Simulation summary

At the DFT (PBE) level, CaTiO2Te (#156) (under +2.25% shear between [0001] and [1-100]) (remark: without LO-TO splitting) shows a highest Γ-point phonon frequency of 550 cm-1.

At the SevenNet-l3i5 (machine-learned potential) level, LaYSc2O6 (#6) shows a ΔH_f of -3.41 eV/atom.